the aqueous oxidation of the Si-Si bond of SiH(SiH3)(OH)-SiH3 (a cluster model of silicon) by H2O2, 3 further explicit waters, etchant at 1 mol/L, one-step oxidation; ωB97M-V/C-PCM//B3LYP-D4 (remark: this method missed its lab check); free energy of the pre-reaction complex with respect to the isolated reactants at 25 °C 25.3 kJ mol⁻¹; Gibbs energy of the transition state relative to the separated reactants (2 Si-O bonds form, Si-Si breaks, O-O breaks and 2 H transfers, 25 °C) 111.1 kJ/mol; Gibbs free energy change from the separated reactants to the product complex at 25 °C -514.1 kJ mol⁻¹